Li4Nb3Mn3Te2O16 in Cm by LAK (remark: not the ground state) -> largest spin moment on one atom 4.496 μB
MoCoSi in F-43m by SCAN -> largest spin moment on one atom 0.532 μB
Ni3Cl5Br in Cm by vdW-DF2 -> largest spin moment on one atom 1.443 μB
Cs2MoTlF6 in Fm-3m, (110) surface, 10.1 Å film by DFT-PBE -> largest spin moment on one atom 1.680 μB
HfVS4 in C2/m, sheet, 2 layers by hybrid DFT (HSE06) -> largest spin moment on one atom 1.004 μB
MgCdCu2O4 in Pm by hybrid DFT (HSE06) -> largest spin moment on one atom 0.762 μB
SnGeO4 in I41/a, In_Ge, 25% In substitution by DFT-PBE -> largest spin moment on one atom 0.125 μB
In2Ga9GeAs12 in P3m1, middle one of the dopant pairs by revPBE+D3(BJ) -> largest spin moment on one atom 0.012 μB
rock-salt PbS, S_Pb (q = 0), 32 atoms per supercell by DFT-PBEsol -> largest spin moment on one atom 0.393 μB
Suzuki-type Na6MnCl8 by PBE+rVV10L+U -> largest spin moment on one atom 4.616 μB
Cr2AsPS8, 2D sheet by DFT (r2SCAN) -> largest spin moment on one atom 2.994 μB, energy of mixing from CrPS4 and CrAsS4 as such sheets 2.659 meV/atom
Ti3VO8 in Cmmm by DFT-PBEsol -> largest spin moment on one atom 0.824 μB
Cs5RbCl6 in P-3m1, O substituting for Cl (site 3 of 3), 1 in 18 by DFT-PBEsol (remark: doubtful) -> largest spin moment on one atom 0.953 μB
MnZnCl4 in C2/m, 2D sheet, 1 ML by B3LYP -> largest spin moment on one atom 4.473 μB
CeRuPO in P4/nmm, N_O, 12.5% N substitution by DFT-PBEsol -> largest spin moment on one atom 0.436 μB
2H-VTe2 in P63/mmc, sheet, 1 layer by rev-vdW-DF2 -> largest spin moment on one atom 0.987 μB
Zr3N4 in I-43d, V_Zr (q = 0), 28 atoms per supercell by DFT (r2SCAN) (remark: doubtful) -> largest spin moment on one atom 0.459 μB
4H-CdI2 in P63mc, Se_I (site 1 of 2), substitution level 1/16 by PBE+D3(BJ) -> largest spin moment on one atom 0.264 μB
Ba2Mn2OSe2F2 in I4/mmm, (100)-oriented surface, 6.4 Å thick by AM05 -> largest spin moment on one atom 4.298 μB
HfZr2TiO8 in I-4, Lu_Zr (8-fold site), 25% Lu substitution by DFT (r2SCAN) -> largest spin moment on one atom 0.169 μB
CdPtF6 in R-3, Ga_Cd, substitution level 1/4 by DFT-PBEsol -> largest spin moment on one atom 0.685 μB
TiNbO4 in Pnc2, (010) surface, 9.3 Å film by DFT-PBE -> largest spin moment on one atom 0.001 μB
M′-type NdTaO4 by DFT-PBEsol -> largest spin moment on one atom 2.811 μB
LiLa4AuO8 in Cmmm, Ba substituting for La (site 2 of 2), 1 in 8 by DFT-PBEsol -> largest spin moment on one atom 0.063 μB